- SrIrZnGa₂ (space group P4/mmm): r²SCAN (remark: metallic, and in good metals electrons carry most of the heat) bulk over shear modulus 2.71, longitudinal sound speed 4.18 km/s, transverse sound speed 2.08 km/s, mean sound speed 2.33 km/s, Debye temperature 247 K, minimum lattice thermal conductivity 0.59 W/(m K)
- AgScSe2 (space group P-421m): r²SCAN bulk over shear modulus 2.20, longitudinal sound speed 4.23 km/s, transverse sound speed 2.25 km/s, mean sound speed 2.51 km/s, Debye temperature 267 K, minimum lattice thermal conductivity 0.62 W/(m K)
- RbEuIrH₆ (space group F4̄3m): r²SCAN bulk over shear modulus 2.36, longitudinal sound speed 3.10 km/s, transverse sound speed 1.61 km/s, mean sound speed 1.80 km/s, Debye temperature 225 K, minimum lattice thermal conductivity 0.62 W/(m K)
- MnMoF₆ (space group P1̄): r²SCAN+U bulk over shear modulus 0.93, longitudinal sound speed 3.29 km/s, transverse sound speed 2.19 km/s, mean sound speed 2.39 km/s, Debye temperature 294 K, minimum lattice thermal conductivity 0.73 W/(m K)
- ordered BaIrGe₀.₅Si₀.₅ (space group P4mm): r²SCAN+rVV10 (remark: metallic, and in good metals electrons carry most of the heat) bulk over shear modulus 1.51, longitudinal sound speed 3.01 km/s, transverse sound speed 1.78 km/s, mean sound speed 1.98 km/s, Debye temperature 194 K, minimum lattice thermal conductivity 0.40 W/(m K)
- Zr5Mn4Al (space group Pmmm): r²SCAN (remark: metallic, and in good metals electrons carry most of the heat) bulk over shear modulus 1.72, longitudinal sound speed 5.10 km/s, transverse sound speed 2.92 km/s, mean sound speed 3.24 km/s, Debye temperature 363 K, minimum lattice thermal conductivity 0.86 W/(m K)
- stannite CuZn2GaSe4 (space group I-42m): r²SCAN bulk over shear modulus 2.17, longitudinal sound speed 4.49 km/s, transverse sound speed 2.40 km/s, mean sound speed 2.68 km/s, Debye temperature 283 K, minimum lattice thermal conductivity 0.65 W/(m K)
- Ru₂PdPt₈ (space group C2/m): r²SCAN (remark: metallic, and in good metals electrons carry most of the heat) bulk over shear modulus 2.76, longitudinal sound speed 4.55 km/s, transverse sound speed 2.25 km/s, mean sound speed 2.52 km/s, Debye temperature 305 K, minimum lattice thermal conductivity 0.83 W/(m K)